Calculated properties

At the DD-r2SCAN level, N on O's site next to Sn on In's site in bixbyite In2O3 [Ia-3] (in its lowest form at each charge) (remark: not checked against measurements) shows a ΔV_rel (q = +1, E_F = E_V) of 0.4 Å³ and a relaxation volume at charge +1, Fermi level at the bottom of the conduction band of 6.1 Å³.
At the r²SCAN level, vanadium (V, which isn't a vacancy) on Si's site next to interstitial C in 4H-SiC [P63mc] (in its lowest form at each charge) (remark: not checked against measurements) shows a relaxation volume of the defect with charge 0 of 14.0 Å³, a strain derivative of the formation energy in charge state 0 under tensile biaxial strain in the (001) plane of -494 meV/%, a lowest slope of formation energy vs. tensile strain among defect orientations, uniaxial stress along [100], charge 0 of -255 meV/% and a rate of change of the formation energy with uniaxial-stress tensile strain along [100], q = 0, highest value over orientations of -83 meV/%.
At the r²SCAN level, P trapped at a vacancy of Si in zirconium silicide ZrSi2 [Cmcm] (lowest-energy Si site, P coordinated by 2 Si and 6 Zr) (remark: rough, from a coarse k-mesh) shows a relaxation volume ΔV_rel of -1.3 Å³.
At the r²SCAN level, a hafnium–vacancy defect pair (Hf_Y–V_O) in cubic Y2O3 (charge-state-specific ground-state geometry) (remark: not checked against measurements) shows a relaxation volume of the defect with charge 0 of -4.9 Å³.
At the r²SCAN level, a silicon–silicon defect pair (Si_La–Si_La) in hexagonal La2O3 (charge-state-specific ground-state geometry) (remark: not checked against measurements) shows a relaxation volume of the defect with charge 0 of -7.5 Å³, a strain derivative of the formation energy in charge state 0 under tensile biaxial strain in the (001) plane of 311 meV/%, a lowest slope of formation energy vs. tensile strain among defect orientations, uniaxial stress along [100], charge 0 of 20 meV/% and a rate of change of the formation energy with uniaxial-stress tensile strain along [100], q = 0, highest value over orientations of 88 meV/%.
At the r²SCAN level, a barium–nitrogen defect pair (Ba_Hf–N_O) in baddeleyite-type HfO2 (charge-state-specific ground-state geometry) (remark: not checked against measurements) shows a ΔV_rel (q = +2, E_F = E_V) of 15.2 Å³ and a relaxation volume at charge +2, Fermi level at the bottom of the conduction band of 17.0 Å³.
At the r²SCAN level, F on O's site next to a vacancy of O in alpha-quartz GeO2 [P3121] (in its lowest form at each charge) (remark: not checked against measurements) shows a ΔV_rel (q = +1, E_F = E_V) of -10.5 Å³, a relaxation volume at charge +1, Fermi level at the bottom of the conduction band of -3.8 Å³, a dE_f/dε_∥ ((001) biaxial strain, tension positive, charge state +1, E_F = E_VBM) of 52 meV/%, a dE_f/dε for uniaxial stress ∥ [100] (ε > 0 in tension, q = +1, E_F = E_VBM, min. over orientations) of 7 meV/% and an upper limit over orientations of the formation energy vs. tensile strain slope, uniaxial stress along [100], charge +1, Fermi energy at the valence band edge of 34 meV/%.
According to HSE, a phosphorus–vacancy defect pair (P_Si–V_Hf) in hafnon (HfSiO4) (charge-state-specific ground-state geometry) (remark: not checked against measurements) has a ΔV_rel (q = -3, E_F = E_V) of 8.8 Å³, a relaxation volume at charge -3, Fermi level at the bottom of the conduction band of -3.0 Å³, a dE_f/dε_∥ ((001) biaxial strain, tension positive, charge state -3, E_F = E_VBM) of -157 meV/%, a dE_f/dε for uniaxial stress ∥ [100] (ε > 0 in tension, q = -3, E_F = E_VBM, min. over orientations) of -98 meV/% and an upper limit over orientations of the formation energy vs. tensile strain slope, uniaxial stress along [100], charge -3, Fermi energy at the valence band edge of -51 meV/%.
According to HSE, an yttrium–zirconium defect pair (Y_Al–Zr_Al) in α-Al2O3 (charge-state-specific ground-state geometry) (remark: not checked against measurements) has a relaxation volume of the defect with charge 0 of 25.6 Å³.
According to DD-r2SCAN, a vanadium substitutional on tin in rutile SnO2 [P4_2/mnm] (charge-state-specific ground-state geometry) (remark: not checked against measurements) has a ΔV_rel (q = -1, E_F = E_V) of -2.2 Å³ and a relaxation volume at charge -1, Fermi level at the bottom of the conduction band of -10.8 Å³.
At the HSE level, a carbon–germanium defect pair (C_O–Ge_Ga) in β-Ga2O3 (charge-state-specific ground-state geometry) (remark: not checked against measurements) shows a ΔV_rel (q = -1, E_F = E_V) of 8.0 Å³, a relaxation volume at charge -1, Fermi level at the bottom of the conduction band of 0.5 Å³, a dE_f/dε_∥ ((001) biaxial strain, tension positive, charge state -1, E_F = E_VBM) of -143 meV/% and a rate of change of formation energy with axial tensile strain, stress applied along [100] only, charge -1, electron chemical potential at the valence band maximum of -63 meV/%.
At the HSE level, a tellurium–zinc defect pair (Te_As–Zn_Ga) in CuAu-I ordered In0.5Ga0.5As [P-4m2] (ordered alloy, lowest-energy configuration for each charge state) (remark: not checked against measurements) shows a relaxation volume of the defect with charge 0 of 12.3 Å³, a strain derivative of the formation energy in charge state 0 under tensile biaxial strain in the (001) plane of -59 meV/%, a min. dE_f/dε over orientations (uniaxial stress ∥ [100], tetragonal cell, tensile ε > 0, q = 0) of -35 meV/% and an upper limit over orientations of the formation energy vs. tensile strain slope, [100] uniaxial stress in the tetragonal setting, charge 0 of -23 meV/%.